Simulation summary

Si: silicon with 3 H added, structure cc6f25 by PBEsol -> energy relative to the starting structure -0.09 eV
HfO2: polar orthorhombic HfO2 with 1 C, 1 Ti and 1 H added, and 1 Hf removed, in charge state +1, structure ef5eca by PBEsol -> energy relative to the starting structure 0.72 eV